anatase hafnium dioxide (space group I41/amd) / GLLB-SC / computed VBM–CBM gap: 7.55 eV [measured: HfO2 (monoclinic, P21/c): band gap = 5.7 eV]